r2SCAN+U predicts that sodium vanadium chloride (NaV2Cl6) (space group C2/m) has an average Bader volume of Na of 9.6 Å3, an average Bader volume of V of 10.2 Å3 and an average Bader volume of Cl of 29.7 Å3.
r2SCAN+rVV10 predicts that strontium gold scandium telluride (SrAuScTe3) (space group Cmcm) has an average Bader volume of Sr of 20.1 Å3, an average Bader volume of Au of 24.9 Å3, an average Bader volume of Sc of 12.1 Å3 and an average Bader volume of Te of 38.0 Å3.
r²SCAN gives YMgRhAu (space group F-43m) an average Bader volume of Y of 14.0 Å3, an average Bader volume of Mg of 6.1 Å3, an average Bader volume of Rh of 27.1 Å3 and an average Bader volume of Au of 28.9 Å3.
r2SCAN+rVV10 gives rubidium silver calcium chloride (RbAgCaCl4) (space group P21/m) an average Bader volume of Rb of 27.8 Å3, an average Bader volume of Ag of 21.6 Å3, an average Bader volume of Ca of 13.6 Å3 and an average Bader volume of Cl of 31.6 Å3.
r2SCAN+rVV10 predicts that calcium gallium telluride (CaGa2Te4) (space group Cccm) has an average Bader volume of Ca of 15.9 Å3, an average Bader volume of Ga of 16.4 Å3 and an average Bader volume of Te of 41.6 Å3.
r2SCAN+rVV10 predicts that SbSe2 (space group P-3m1) has an average Bader volume of Sb of 19.7 Å3 and an average Bader volume of Se of 30.0 Å3.
r²SCAN predicts that GdAu2In intermetallic (space group Fm-3m) has an average Bader volume of Gd of 16.4 Å3, an average Bader volume of Au of 24.8 Å3 and an average Bader volume of In of 19.6 Å3.
r²SCAN predicts that tantalum ruthenium germanide (Ta2Ru3Ge) (space group P4/mmm) has an average Bader volume of Ta of 13.3 Å3, an average Bader volume of Ru of 16.9 Å3 and an average Bader volume of Ge of 12.4 Å3.
r²SCAN predicts that yttrium ruthenium rhodium carbide (YRu2RhC) (space group P4/mmm) has an average Bader volume of Y of 12.9 Å3, an average Bader volume of Ru of 16.7 Å3, an average Bader volume of Rh of 16.7 Å3 and an average Bader volume of C of 7.9 Å3.
r²SCAN predicts that BNGS (Ba3Ga3NbSi2O14) (space group P321) has an average Bader volume of Ba of 24.0 Å3, an average Bader volume of Ga of 8.4 Å3, an average Bader volume of Nb of 8.8 Å3, an average Bader volume of Si of 2.9 Å3 and an average Bader volume of O of 15.4 Å3.
r2SCAN+rVV10 predicts that SrHgSiS4 (space group Ama2) has an average Bader volume of Sr of 19.2 Å3, an average Bader volume of Hg of 23.4 Å3, an average Bader volume of Si of 5.6 Å3 and an average Bader volume of S of 29.5 Å3.
r2SCAN+rVV10 predicts that cesium cerium mercury bromide (CsCeHgBr6) (space group P312) has an average Bader volume of Cs of 40.4 Å3, an average Bader volume of Ce of 21.1 Å3, an average Bader volume of Hg of 21.3 Å3 and an average Bader volume of Br of 42.1 Å3.
r2SCAN+U predicts that nickel fluoride (NiF2) (space group Pbcn) has an average Bader volume of Ni of 8.7 Å3 and an average Bader volume of F of 12.1 Å3.
r²SCAN predicts that Sc8Fe2Zn intermetallic (space group Imm2) has an average Bader volume of Sc of 14.5 Å3, an average Bader volume of Fe of 37.6 Å3 and an average Bader volume of Zn of 35.0 Å3.
r²SCAN gives yttrium gold aluminum silicide (Y2Au3Al4Si) (space group P-4m2) an average Bader volume of Y of 16.4 Å3, an average Bader volume of Au of 33.7 Å3, an average Bader volume of Al of 8.2 Å3 and an average Bader volume of Si of 24.5 Å3.
r²SCAN predicts that yttrium iridium silicide (Y3Ir2Si4) (space group C2/m) has an average Bader volume of Y of 15.2 Å3, an average Bader volume of Ir of 24.5 Å3 and an average Bader volume of Si of 18.5 Å3.
r2SCAN+U+rVV10 gives cesium vanadium chloride (Cs4VCl6) (space group P4/mnc) an average Bader volume of Cs of 37.9 Å3, an average Bader volume of V of 11.9 Å3 and an average Bader volume of Cl of 34.1 Å3.
r²SCAN gives La2IrAgAu intermetallic (space group P4/nmm) an average Bader volume of La of 22.5 Å3, an average Bader volume of Ir of 32.6 Å3, an average Bader volume of Ag of 20.1 Å3 and an average Bader volume of Au of 28.4 Å3.
r2SCAN+rVV10 predicts that RbGdTeSe (space group R3m) has an average Bader volume of Rb of 29.0 Å3, an average Bader volume of Gd of 18.5 Å3, an average Bader volume of Te of 47.8 Å3 and an average Bader volume of Se of 40.5 Å3.
r²SCAN gives YAgAl2 intermetallic (space group Cmcm) an average Bader volume of Y of 16.4 Å3, an average Bader volume of Ag of 27.2 Å3 and an average Bader volume of Al of 17.6 Å3.
r²SCAN gives rhodium indium antimonide (RhInSb) (space group F-43m) an average Bader volume of Rh of 20.4 Å3, an average Bader volume of In of 18.9 Å3 and an average Bader volume of Sb of 24.7 Å3.
r²SCAN predicts that Ba4SrIr (space group C2/m) has an average Bader volume of Ba of 47.5 Å3, an average Bader volume of Sr of 83.7 Å3 and an average Bader volume of Ir of 39.2 Å3.
r²SCAN gives SrMg2Cu4 intermetallic (space group I4/mcm) an average Bader volume of Sr of 20.9 Å3, an average Bader volume of Mg of 7.7 Å3 and an average Bader volume of Cu of 23.2 Å3.
r²SCAN gives platinum indium gallium oxide (PtIn6Ga2O8) (space group Fm-3m) an average Bader volume of Pt of 25.7 Å3, an average Bader volume of In of 16.4 Å3, an average Bader volume of Ga of 9.1 Å3 and an average Bader volume of O of 13.8 Å3.